Computed values

Task: estimate the r2SCAN+rVV10 result for C₂H₆CsNO₄S₂ (P2₁/c, no. 14).
Answer: nearest-neighbour C–H distance 1.09 Å, nearest-neighbour O–S distance 1.45 Å, nearest-neighbour N–S distance 1.60 Å and nearest-neighbour Cs–O distance 2.98 Å

Task: estimate the r2SCAN+rVV10 result for K₂TiSe₃ (potassium titanium selenide) (C2/c, no. 15).
Answer: nearest-neighbour Ti–Se distance 2.33 Å and nearest-neighbour K–Se distance 3.24 Å

Q: What does r2SCAN give for ordered Cs₀.₅Rb₀.₅Au (Amm2, no. 38)?
A: The dNN(Au–Au) is 2.92 Å, the nearest-neighbour Rb–Au distance is 3.51 Å and the nearest-neighbour Cs–Au distance is 3.58 Å.

Task: estimate the r2SCAN result for intermetallic Sc₃MgAu₂ (Pmc2₁, no. 26).
Answer: nearest-neighbour Sc–Au distance 2.71 Å and nearest-neighbour Mg–Au distance 2.87 Å

Task: estimate the r2SCAN+U result for CoBaAtO₆ (P312, no. 149).
Answer: nearest-neighbour Co–O distance 1.91 Å, nearest-neighbour At–O distance 2.01 Å and nearest-neighbour Ba–O distance 2.68 Å

Task: estimate the r2SCAN result for ordered ZnIn₀.₅Ga₀.₅ (Cmcm, no. 63).
Answer: nearest-neighbour Zn–Ga distance 2.56 Å and nearest-neighbour In–Ga distance 2.99 Å

Task: estimate the r2SCAN result for Cu9Ti2O6(B2O5)2(BO3)2 (P-1).
Answer: nearest-neighbour B–O distance 1.34 Å, nearest-neighbour Ti–O distance 1.84 Å and nearest-neighbour Cu–O distance 1.86 Å

Task: estimate the r2SCAN result for Ca₂FeN₂ (calcium iron nitride) (Pnma, no. 62).
Answer: nearest-neighbour Fe–N distance 1.83 Å and nearest-neighbour Ca–N distance 2.28 Å

Task: estimate the r2SCAN+rVV10 result for ordered SrMg₀.₅Zn₀.₅Bi₂ (I4̄m2, no. 119).
Answer: nearest-neighbour Mg–Bi distance 2.91 Å, nearest-neighbour Zn–Bi distance 2.91 Å, dNN(Bi–Bi) 3.21 Å and nearest-neighbour Sr–Bi distance 3.48 Å

Q: What does r2SCAN give for intermetallic SrCaZnGa (Amm2, no. 38)?
A: The nearest-neighbour Zn–Ga distance is 2.67 Å, the nearest-neighbour Ca–Zn distance is 3.09 Å and the nearest-neighbour Sr–Zn distance is 3.30 Å.

Q: What does r2SCAN give for NiGeP (Pmn2₁, no. 31)?
A: The nearest-neighbour Ni–P distance is 2.23 Å and the nearest-neighbour Ge–P distance is 2.37 Å.

Q: What does r2SCAN+rVV10 give for RbHgI₃·H₂O (Cc, no. 9)?
A: The nearest-neighbour O–H distance is 0.97 Å, the nearest-neighbour Hg–I distance is 2.76 Å and the nearest-neighbour Rb–O distance is 2.87 Å.